ZnAlSiN₃ (I4̄2d, tetragonal) | r2SCAN+rVV10 | magnetization M 0.0 Bohr magnetons per atom
Sb₄Te₃Se₆ (P3̄m1, trigonal) | r2SCAN+rVV10 | magnetization M 0.0 Bohr magnetons per atom
Sr₃Ge₂Te₆ (R3̄c, rhombohedral) | DFT-HSE06 | magnetization M 0.0 Bohr magnetons per atom
BaCuZnPTe (Pnma, orthorhombic) | HSE06+D3 | magnetization M 0.0 Bohr magnetons per atom
Sc₄MgSb₄Te (Immm, orthorhombic) | r2SCAN+rVV10 | magnetization M 0.0 Bohr magnetons per atom
Ti₂ZnBi (I4/mmm, tetragonal) | DFT-r2SCAN | magnetization M 0.0 Bohr magnetons per atom
HgMo₂Se₄ (P3̄m1, trigonal) | DFT-r2SCAN | magnetization M 0.0 Bohr magnetons per atom
InAlI₃ (P2₁/c, monoclinic) | DFT-r2SCAN | magnetization M 0.0 Bohr magnetons per atom
Zn₃V₂O₈ (R3̄m, rhombohedral) | DFT-r2SCAN | magnetization M 0.0 Bohr magnetons per atom
Sc₁₈Sn₄N₁₇ (P3̄m1, trigonal) | r2SCAN+rVV10 | magnetization M 0.0 Bohr magnetons per atom
CsTh₂As₃ (P6₃/mmc, hexagonal) | r2SCAN+rVV10 | magnetization M 0.0 Bohr magnetons per atom
TaV₃SiTe₄ (Ama2, orthorhombic) | DFT-PBEsol | magnetization M 0.0 Bohr magnetons per atom
Mg₅Cd₃Hf₄O₁₆ (C2, monoclinic) | DFT-r2SCAN | magnetization M 0.0 Bohr magnetons per atom
Y2CrO6 (P21/m) | DFT-r2SCAN | magnetization M 0.0 Bohr magnetons per atom
Ca₂MgPd₁₃Si₂ (P4mm, tetragonal) | DFT-r2SCAN | magnetization M 0.0 Bohr magnetons per atom
ZrTaSi2AsSe (P4/nmm) | DFT-r2SCAN | magnetization M 0.0 Bohr magnetons per atom